Simulation summary

SiHI2 on Co/Si-terminated CoSi(100) with 5.1 preadsorbed I atoms/nm², 1.17 nm² surface supercell; rev-vdW-DF2 (remark: the layer rearranges into a higher form than its reference, and a lower one may exist; the search may have missed a lower arrangement of the layer); shortest bond from adsorbate Si to surface Co 2.29 Å; shortest bond from adsorbate Si to surface Si 2.78 Å; longest I-Si bond length within the adsorbate 2.53 Å; Si-H bond length within the adsorbate 1.51 Å
SiH2Cl adsorbed on the Si-terminated CoSi2(111) surface pre-covered by 9.0 Cl nm⁻², 1.12 nm² surface supercell; rev-vdW-DF2 (remark: may include a further rebuilding of the surface); shortest bond from adsorbate Si to surface Co 2.37 Å; shortest bond from adsorbate Si to surface Si 2.92 Å; longest Si-H bond length within the adsorbate 1.50 Å; Si-Cl bond length within the adsorbate 2.11 Å